DFT results

With r2SCAN + SOC, we obtain for Ir2NiFe3 (space group Cmmm, no. 65) a magnetic anisotropy constant of 0.14 MJ/m³ and a magnetic anisotropy energy of 0.023 meV per magnetic atom. With r2SCAN + SOC, we obtain for MnNa2CsO4 (space group I-42m, no. 121) a magnetic anisotropy constant of -0.011 MJ/m³ and a magnetic anisotropy energy of -0.0091 meV per magnetic atom. With r2SCAN + SOC, we obtain for RhCoTa (space group P6_3/mmc, no. 194) a magnetic anisotropy constant of -2.40 MJ/m³ and a magnetic anisotropy energy of -0.62 meV per magnetic atom. With r2SCAN + SOC, we obtain for Pt5Ni6Mn (space group Cmmm, no. 65) a magnetic anisotropy constant of 1.25 MJ/m³, a magnetic anisotropy energy of 0.17 meV per magnetic atom, a magnetic anisotropy field of 3.9 T, a magnetic hardness parameter of 1.57 and a bound on the energy product of 127 kJ/m³. Calculations on Fe4V2GeSi (space group P4/mmm, no. 123) with r2SCAN + SOC yield a magnetic anisotropy constant of 0.012 MJ/m³ and a magnetic anisotropy energy of 0.0017 meV per magnetic atom. With r2SCAN + SOC, we obtain for RhCoZr6 (space group I4/mmm, no. 139) a magnetic anisotropy constant of -0.094 MJ/m³ and a magnetic anisotropy energy of -0.094 meV per magnetic atom. With r2SCAN + SOC, we obtain for CuCoLa2N (space group P4/mmm, no. 123) a magnetic anisotropy constant of 0.013 MJ/m³ and a magnetic anisotropy energy of 0.0081 meV per magnetic atom. With r2SCAN + SOC, we obtain for IrFe (space group C2/m, no. 12) a magnetic anisotropy constant of 12.5 MJ/m³ and a magnetic anisotropy energy of 2.1 meV per magnetic atom. With r2SCAN + SOC, we obtain for Zr3FeCo8 (space group R3m) a magnetic anisotropy constant of 0.0030 MJ/m³ and a magnetic anisotropy energy of 0.0003 meV per magnetic atom. With r2SCAN + SOC, we obtain for Co3LaGe2 (space group P6_3/mmc, no. 194) a magnetic anisotropy constant of -0.58 MJ/m³ and a magnetic anisotropy energy of -0.12 meV per magnetic atom. With r2SCAN + SOC, we obtain for BaNiCrS3 (space group Cmcm) a magnetic anisotropy constant of 0.20 MJ/m³ and a magnetic anisotropy energy of 0.075 meV per magnetic atom. With r2SCAN + SOC, we obtain for AlPt6Fe5 (space group Cmmm, no. 65) a magnetic anisotropy constant of 2.59 MJ/m³, a magnetic anisotropy energy of 0.54 meV per magnetic atom, a magnetic anisotropy field of 5.3 T, a magnetic hardness parameter of 1.47 and a bound on the energy product of 302 kJ/m³.